In2Al5As6Sb (R3m)
functional: r²SCAN+D3(BJ)
ΔEf: -0.45 eV atom⁻¹